Computed values

Zr4Pt4SnGeSi2 (Pm) (uniaxial strain ε = +2.4% along [001]) was studied in PET-OMAD-S (machine-learned potential), where its E_strain equals 5.628 meV/atom and its longitudinal stress in uniaxial tension (+) or compression (−) equals 3.871 GPa.
Ta3V3In2 (I4mm) was studied in DFT (PBEsol), where its elastic stiffness constant C33 equals 215.1 GPa, its elastic stiffness constant C44 equals 93.34 GPa, its Poisson's ratio (Hill) equals 0.283, its longitudinal wave velocity of the polycrystalline aggregate equals 4.787 km/s, its shear sound speed (polycrystalline) equals 2.633 km/s and its Debye temperature (elastic) equals 341.5 K.
Within vdW-DF-C09, IrPtSi2 (Pmc2_1) is found to have an enthalpy of formation of -0.7 eV atom⁻¹.
Within SCAN0, cubic perovskite NaNbO3 (at 2 GPa) is found to have a theoretical band gap of 4.1 eV. In experiments on NaNbO3 (cubic, Pm-3m) at ambient pressure, the optical gap is 3.29 eV (powder, polymerised gel synthesis, UV-visible absorption).